Q: What does PBE give for the (100) surface of TiCoNiSi2 (space group I-4m2) (7.1 Å film) (remark: doubtful: it includes the strain energy of another functional's geometry)?
A: The surface energy is 2.3 J/m2.

Task: estimate the PBE result for a (010)-oriented RuNiSi2 surface (space group No. 31) (10.9 Å film).
Answer: surface energy 2.7 J/m2

Task: estimate the PET-OMat-S (machine-learned potential) result for the (010) surface of K2AgTaS4 (space group Fddd) (6.8 Å film).
Answer: surface energy 0.1 J/m2

Task: estimate the PET-OMAD-S (machine-learned potential) result for a (001)-oriented Al2Cu surface (space group No. 12) (18.0 Å film).
Answer: surface energy 0.8 J/m2

Q: What does PW91 give for a (11-20)-oriented VSe surface (space group No. 194) (7.3 Å film) (remark: not the ground state; doubtful: it includes the strain energy of another functional's geometry)?
A: The surface energy is 0.6 J/m2.

Q: What does PBE give for a (11-20)-oriented CoAgAs2 surface (space group No. 164) (3.8 Å film)?
A: The surface energy is 0.5 J/m2.

Q: What does PBE give for a (110)-oriented B2 CoAl surface (space group No. 221) (12.0 Å film) (remark: doubtful: it includes the strain energy of another functional's geometry)?
A: The surface energy is 2.1 J/m2.

Q: What does r²SCAN give for a (100)-oriented SnCO4 surface (space group No. 82) (9.7 Å film) (remark: doubtful: it includes the strain energy of another functional's geometry)?
A: The surface energy is -0.3 J/m2.

Task: estimate the LDA result for a (11-20)-oriented BaAgAs surface (space group No. 194) (9.0 Å film).
Answer: surface energy 0.9 J/m2

Task: estimate the PBEsol result for the (110) surface of Mn2ZnAl (space group P4/mmm) (7.7 Å film).
Answer: surface energy 2.1 J/m2

Task: estimate the PBE result for a (11-20)-oriented Fe2VN3 surface (space group No. 156) (4.5 Å film) (remark: doubtful: it includes the strain energy of another functional's geometry).
Answer: surface energy 1.5 J/m2

Q: What does SevenNet-l3i5+D3(BJ) (machine-learned potential) give for a (11-20)-oriented Sr2NF surface (space group No. 166) (3.8 Å film)?
A: The surface energy is 0.8 J/m2.